Simulation summary

[WC] GaZnZr2Sc4C2 [I4/mmm, #139] (remark: doubtful: it includes the strain energy of another functional's geometry): ΔE_f = -0.60 eV per atom
[PBEsol+D3(BJ)] Ga3InSbAs3 [Pm, #6] (remark: doubtful: it includes the strain energy of another functional's geometry): ΔE_f = -0.16 eV per atom
[DFT (r2SCAN)] Ba2LaNbO6 [I4/m]: ΔE_f = -3.30 eV per atom
[DFT-PBEsol] Cs2ZnI3Cl [Immm]: ΔE_f = -1.36 eV per atom